Simulation summary

1. OPtS in P3m1: rVV10 E_form -0.50 eV per atom
2. PtNiS2 in Pmmm, -1.5% biaxial strain in the (001) plane: PBE density of electronic states g(E) within roughly 0.2 eV on either side of the Fermi level 0.236 states/eV per atom, strain-induced change in total energy 3.820 meV/atom, mean in-plane stress σ∥ (positive = tensile) -2.270 GPa
3. Al2GaSiSr in P-3m1, +2% [1-100] uniaxial strain, lateral dimensions fixed: PBE density of electronic states g(E) within roughly 0.2 eV on either side of the Fermi level 0.329 states/eV per atom, strain-induced change in total energy 2.840 meV/atom, σ_uniaxial (tensile > 0) 1.808 GPa
4. W2SnReS8 in P3m1: PBEsol density of electronic states g(E) within roughly 0.4 eV on either side of the Fermi level 0.269 states/eV per atom
5. HZO (HfZrO4) in P2_1/m, +2% (001) biaxial strain: PBEsol longest Hf bond length in the first coordination shell 2.070 Å, strain component in the direction normal to (001) -1.519 %
6. cadmium sulfide (CdS) in P-6m2: WC (remark: doubtful) density of electronic states g(E) within roughly 0.2 eV on either side of the Fermi level 0.172 states/eV per atom
7. CGe5Si5Sn in Pm: RPBE calculated band gap Eg 0.00 eV
8. HfN2Zr in P4/mmm: rev-vdW-DF2 volume per atom 11.7 Å³ per atom
9. AsGa2Sb in P3m1: PBE+D3(BJ) (remark: without LO-TO splitting) ω_max(Γ) 250 1/cm
10. CoGa2 in P4/mmm: PBEsol B0 130 GPa
11. Ba2O6SnTi in P4/mmm, +3% [100] uniaxial strain, lateral dimensions fixed: LDA calculated band gap Eg 2.04 eV
12. BiFe2LaO6 in R32, without spin polarization: LAK (remark: doubtful: it includes the strain energy of another functional's geometry) ΔE relative to the FM-initialized calculation 1232 meV per Fe atom